Calculated properties

Within HSE06 on r²SCAN+rVV10 geometries, a van der Waals stack of 4 WS$_2$ layers ordered AbA, BcB, CaC, AbA from the bottom up (sites labeled bottom to top, uppercase for anions and lowercase for cations) (remark: not checked against measurements) is found to have a layer-projected weight of the conduction band minimum (CBM) on layer 1 from the bottom of 100 %, a layer-projected weight of the conduction band minimum (CBM) on layer 2 from the bottom of 0.00 %, a layer-projected weight of the conduction band minimum (CBM) on layer 3 from the bottom of 0.00 % and a layer-projected weight of the conduction band minimum (CBM) on layer 4 from the bottom of 0.00 %.